Task: estimate the WC result for Zn substituting for Si (next to 2 Si, 2 Ti and 3 Zr) in Zr2TiPtSi4 (space group Pm) (25% Zn).
Answer: density of states within about 0.4 eV of the Fermi level 0.474 states/eV per atom

Task: estimate the r²SCAN result for gallium at the germanium position (7-fold site) in B1 Ge2 Ta1 (space group P3m1) (1 in 18).
Answer: lattice constant a 3.784 Å, lattice constant c 5.521 Å and change in volume per atom -0.002 %

Task: estimate the PBE result for Al1 Ca1 Ga3 O7 (space group P1).
Answer: mean electron mass 0.38 electron masses

Q: What does PBEsol give for Mg2HfZrO6 (space group R3) (remark: doubtful: it includes the strain energy of another functional's geometry)?
A: The energy of formation is -3.18 eV per atom.

Task: estimate the LDA result for Bi substituting for Te (site 3 of 3) in MoTaSTe3 (space group P3m1) (16.7% Bi) (remark: doubtful).
Answer: density of states within about 0.4 eV of the Fermi level 0.622 states/eV per atom

Task: estimate the PBEsol result for a neutral vacant aluminum site (next to 9 Al and 2 Ru) in Al12 Co1 Ru1 (space group Amm2) (28-atom cell, from the pure elements) (remark: doubtful: it includes the strain energy of another functional's geometry).
Answer: defect formation energy 1.19 eV

Q: What does PBEsol give for the (010) facet of Al3 N1 P1 Sb1 (space group Cm) (3.6 Å film)?
A: The ionization potential is 5.59 eV.

Q: What does LDA give for neutral mercury on the gallium site (site 1 of 2) in defect chalcopyrite mercury selenogallate (space group I-4) (35-atom cell, from the pure elements) (remark: doubtful: it includes the strain energy of another functional's geometry)?
A: The defect formation energy is 1.88 eV.

Task: estimate the PBE result for the (100) surface of Si3C2Ge (space group I-4m2) (4.9 Å film).
Answer: density of states within about 0.2 eV of the Fermi level 0.314 states/eV per atom

Q: What does HSE03 give for a nanosheet of Bi3 Sb1 Te6 (space group Cm) (1 layer)?
A: The computed smallest direct gap is 1.421 eV.

Task: estimate the PBEsol result for the (11-20) surface of Ga2NP (space group P3m1) (7.0 Å film).
Answer: surface energy 0.42 J/m²

Task: estimate the PBEsol result for phosphorus at the arsenic position in tetragonal BaNi2As2 (25% P).
Answer: density of states within about 0.4 eV of the Fermi level 0.697 states/eV per atom

Q: What does PBEsol give for the (010) facet of orthorhombic calcium dihydride (3.5 Å film)?
A: The electron affinity is 1.87 eV.

Task: estimate the PBEsol result for MgZnTe2 (space group Cm) (remark: doubtful).
Answer: mean electronic relative permittivity 7.301 and long-wavelength refractive index (mean over directions) 2.702

Q: What does r²SCAN give for hafnium at the zirconium position in Se1 Zr1 (space group P63/mmc) (1 in 18) (remark: doubtful: it includes the strain energy of another functional's geometry)?
A: The substitution energy is 0.51 eV.

Q: What does PW91 give for the (001) surface of Pd (space group Fm-3m) (5.8 Å film) (remark: doubtful: it includes the strain energy of another functional's geometry)?
A: The surface energy is 1.49 J/m².
Measurements on Pd (fcc, Fm-3m) find a mean surface energy of 2.1 J/m².